With r2SCAN, we obtain for Li2Mg5Ni3O10 (P-1) a volume of 8.9 Å³ per atom.
With r2SCAN, we obtain for Ag$_2$Be$_3$Te$_4$ (P-4m2) a density of 5.98 g/cm³, an energy above competing phases of 94 meV/atom and a cohesive energy of 3.16 eV/atom.
With r2SCAN+U, we obtain for Cs$_{12}$Fe$_2$Mo$_3$O$_{18}$ (Cm) a largest atomic moment of 3.61 μB, a magnetisation of 0.00 T and a lead of parallel spins over the best other order of -80 meV per magnetic atom.
Calculations on Cs$_4$Au$_3$I$_{13}$ (Im-3) with PBEsol yield a formation energy of -0.70 eV per atom.
Calculations on Fr$_3$CrF$_5$ (P4/mbm) with r2SCAN+U yield a density of 6.48 g/cm³ and an energy above competing phases of 41 meV/atom.
Calculations on Rb2SiSeS2 (C2/m) with r2SCAN+rVV10 yield a formation energy of -1.26 eV per atom.
Calculations on CsPbScO4 (P21/m) with HSE06 yield a theoretical least direct gap of 3.05 eV.
With r2SCAN, we obtain for Tl$_5$Mo$_6$Te$_8$ (Pm) (spin-unpolarized) a density of 7.38 g/cm³, a cohesive energy of 3.61 eV/atom and a states at Fermi level of 0.166 per eV per atom.
With r2SCAN+U, we obtain for Li2FeF4 (C2) a formation energy of -2.86 eV per atom.
Calculations on Ca$_{13}$Ni$_2$Pb$_2$ (I4/mmm) with r2SCAN yield a density of 3.21 g/cm³, an energy above competing phases of 92 meV/atom, a cohesive energy of 2.65 eV/atom and a states at Fermi level of 0.69 per eV per atom.
With r2SCAN+U, we obtain for Sr$_4$Fe$_2$O$_7$ (C2/m) a density of 5.14 g/cm³ and an energy above competing phases of 26 meV/atom.
With HSEsol, we obtain for Cs2AgCl4 (I4/mmm) a theoretical band gap of 0.00 eV.